DFT results

According to r²SCAN+rVV10, the etch reaction CuCl2(s) + 2 NH3(g) → Cu(NH2)2(g) + 2 HCl(g) of bulk CuCl2 crystal (C2/m) has an overall reaction energy, normalized per atom removed of 3.49 eV.
According to HSE06-D3(BJ)//r²SCAN+rVV10, the reaction Cu* + Br* + Hacac(g) → Cu vacancy + Cu(acac)(g) + HBr(g) at a top Cu atom (originally bonded to 3 Br) on CuBr(110) (1.78 nm² cell) (remark: r2SCAN+rVV10 missed its lab check on which materials etch; the whole slab distorted, so it may not be the real surface) has an overall reaction energy, normalized per atom removed of 3.70 eV.
According to HSE06-D3(BJ)//r²SCAN+rVV10, the reaction Zr* + 4 F* + 2 CH3CN(g) → ZrF4(CH3CN)2(g) at the added Zr atom (originally bonded to 6 F) on β-ZrF4(100) with one added ZrF4 unit (1.54 nm² cell) (remark: not checked against measurements) has an overall reaction energy, normalized per atom removed of 0.45 eV.
According to rev-vdW-DF2//r²SCAN+rVV10, the reaction Sn* + 4 F* + HI(g) → Sn vacancy + SnF3I(g) + HF(g) at a top Sn atom (originally bonded to 5 O and 1 F) on fluorinated rutile SnO2(110), with 9.3 F per nm² (1.29 nm² cell) (remark: r2SCAN+rVV10 missed its lab check on which materials etch; sensitive to the slab's thickness) has an overall reaction energy, normalized per atom removed of 3.93 eV.
According to ωB97M-V//r²SCAN+rVV10, the reaction Mn* + 2 Cl* + 2 PEt3(g) → Mn vacancy + MnCl2(PEt3)2(g) at a top Mn atom (originally bonded to 5 Cl) on MnCl2(10-14) (1.58 nm² cell) (remark: not checked against measurements) has an overall reaction energy, normalized per atom removed of 0.68 eV.
At the RPBE//r²SCAN+rVV10 level, the reaction Sn* + 4 F* + 3 SiH4(g) → Sn vacancy + SnH3F(g) + 3 SiH3F(g) at a top Sn atom (originally bonded to 6 F) on SnF4(001) (1.65 nm² cell) (remark: r2SCAN+rVV10 missed its lab check on which materials etch) shows an overall reaction energy, normalized per atom removed of -0.64 eV.
According to rev-vdW-DF2//r²SCAN+rVV10, the reaction Pb* + 2 F* + PMe3(g) → Pb vacancy + PbF2(PMe3)(g) at a top Pb atom (originally bonded to 7 F) on (111) face of β-PbF2 (1.35 nm² cell) (remark: not checked against measurements; the vacancy's form may be peculiar to r2SCAN+rVV10) has an overall reaction energy, normalized per atom removed of 2.41 eV.
At the ωB97M-V//r²SCAN+rVV10 level, the reaction Sr* + 2 F* + CH3COOH(g) → Sr vacancy + SrF(CH3COO)(g) + HF(g) at a top Sr atom (originally bonded to 7 F) on SrF2(111) (1.29 nm² cell) (remark: r2SCAN+rVV10 missed its lab check on which materials etch) shows an overall reaction energy, normalized per atom removed of 6.47 eV.
At the HSE06-D3(BJ)//r²SCAN+rVV10 level, the etch reaction CuI(s) + 2 PMe3(g) → CuI(PMe3)2(g) of bulk CuI crystal (F-43m) (remark: only r2SCAN+rVV10 has a lab check's verdict) shows an overall reaction energy, normalized per atom removed of -0.41 eV.
At the r²SCAN+rVV10 level, the etch reaction GaF3(s) + 2 N2H4(g) → GaF3(N2H4)2(g) of bulk GaF3 crystal (R-3c) shows an overall reaction energy, normalized per atom removed of -0.03 eV.
At the HSE06-D3(BJ)//r²SCAN+rVV10 level, the reaction Ga* + 3 HCl(g) + 2 CH3CN(g) → Ga vacancy holding 3 H + GaCl3(CH3CN)2(g) at a top Ga atom (originally bonded to 3 O) on Ga2O3(010) (β phase, bare surface) (1.37 nm² cell) (remark: not checked against measurements; the surface is metastable, as it has a lower form) shows an overall reaction energy, normalized per atom removed of -5.12 eV.
According to RPBE//r²SCAN+rVV10, the reaction Mg* + 2 HCl(g) + PEt3(g) → Mg vacancy holding 2 H + MgCl2(PEt3)(g) at a top Mg atom (originally bonded to 5 O) on adsorbate-free MgO(100) (1.41 nm² cell) (remark: not checked against measurements) has an overall reaction energy, normalized per atom removed of -0.14 eV.
At the HSE06-D3(BJ)//r²SCAN+rVV10 level, the reaction Ba* + 2 F* + CO(g) → Ba vacancy + BaF2(CO)(g) at a top Ba atom (originally bonded to 7 F) on BaF2(111) (1.48 nm² cell) (remark: not checked against measurements) shows an overall reaction energy, normalized per atom removed of 5.65 eV.
According to HSE06-D3(BJ)//r²SCAN+rVV10, the reaction Hf* + 4 F* + 2 SiH4(g) → Hf vacancy + HfH2F2(g) + 2 SiH3F(g) at a top Hf atom (originally bonded to 6 F; already out on the surface, 6.3 Å from its lattice site) on fluorinated monoclinic HfO2(-111), with 18.3 F per nm² (in a rebuilt form of the surface, 1.31 nm² cell) (remark: r2SCAN+rVV10 missed its lab check on which materials etch; the surface has many rebuilt forms, and lower ones may exist; the surface is metastable, as it has a lower form) has an overall reaction energy, normalized per atom removed of 4.57 eV.
At the r²SCAN+rVV10 level, the reaction Sc* + 3 F* + 3 Zn(C2H5)2(g) → Sc vacancy + Sc(C2H5)3(g) + 3 ZnF(C2H5)(g) at a top Sc atom (originally bonded to 5 F) on ScF3(100) at its fivefold site (1.62 nm² cell) (remark: this method missed its lab check on which materials etch; includes a rearrangement of the surface; the vacancy's form may be peculiar to r2SCAN+rVV10) shows an overall reaction energy, normalized per atom removed of 9.44 eV.
According to rev-vdW-DF2//r²SCAN+rVV10, the reaction Hf* + 4 F* + 3 H(Me2amd)(g) → Hf vacancy + HfF(Me2amd)3(g) + 3 HF(g) (Me2amd = N,N'-dimethylacetamidinate) at a top Hf atom (originally bonded to 6 F) on HfF4(-111) (1.78 nm² cell) (remark: r2SCAN+rVV10 missed its lab check on which materials etch) has an overall reaction energy, normalized per atom removed of 3.66 eV.